Formula & Symmetry & Case & Theory & Remark & Work function [eV] \\
\hline
Al2Th2C3 & Pnnm & (010) face, film thickness 11.5 Å & PBEsol & - & 3.3 \\
ZrHf2CN2 & Immm & (010) face, film thickness 11.4 Å & r²SCAN+SOC & - & 2.4 \\
AlCo3 & Fm-3m & (110) face, film thickness 4.0 Å & r²SCAN & - & 4.8 \\
Ni4Pt3Fe & Immm & (010) face, film thickness 7.5 Å & r²SCAN & - & 5.1 \\
Y4IrAg3 & P4/mmm & (110) surface, 12.4 Å film & vdW-DF-C09 & - & 2.9 \\
ScNiC2 & P4/nmm & (100) surface, 8.3 Å film & PBEsol & - & 3.8 \\
VZr3HfN5 & I4mm & (110) face, film thickness 9.0 Å & PBEsol & not the ground state & 2.4 \\
NiYLa2 & P4mm & (110) face, film thickness 7.4 Å & r²SCAN+rVV10 & - & 2.8 \\
Au3Pt2 & R-3m & (10-11) face, film thickness 7.3 Å & PBEsol & - & 5.6 \\
NaCs3Te4 & Immm & (010) face, film thickness 9.7 Å & SCAN+rVV10 & - & 3.6 \\
Hf4S & P2/c & (001) face, film thickness 8.6 Å & r²SCAN & - & 3.2 \\
InCu2Pt3 & Cmmm & (010) face, film thickness 6.0 Å & r²SCAN & - & 4.9 \\
MoNb2Ti4 & P-1 & (001) face, film thickness 12.1 Å & r²SCAN & - & 3.9 \\
Nb3MoCN2 & Immm & (100) surface, 4.4 Å film & PBEsol & - & 3.5 \\
Al3AuRh2Zr3 & P-62m & (10-10) face, film thickness 12.5 Å & r²SCAN+SOC & - & 3.9 \\
AlCu2Pt & F-43m & (110) face, film thickness 4.2 Å & HSE06 & - & 4.7 \\